oxygen vacancy (V_O) close to the interface between amorphous Al2O3 and amorphous InGa3Zn2O8, in the amorphous InGa3Zn2O8, 4.9 Å away from interface 1 | HSE (remark: one site in one model; the glass itself may hold the carrier; a lower structure may be missing; this method missed its lab check) | transition level above valence band of amorphous InGa3Zn2O8 (+2/0) 2.71 eV
W_Ga near the a-HfO2/a-InGa3Zn2O8 interface, in the amorphous InGa3Zn2O8, 1.5 Å away from interface 1 | TASK (remark: one site in one model; one charge is only metastable; the glass itself may hold the carrier; includes a wider rearrangement of the stack; the same calculation in HSE06 missed its lab check) | transition level above valence band of amorphous InGa3Zn2O8 (+2/+1) 3.68 eV | transition level above valence band of amorphous InGa3Zn2O8 (+2/0) 3.49 eV